rVV10 gives Zr2Ta2AgAu intermetallic (P4mm, tetragonal) (remark: doubtful: it includes the strain energy of another functional's geometry) an energy of mixing ΔE_mix (reference states: ZrTaAg and ZrTaAu, both in space group P4/nmm) of -3.342 meV per atom.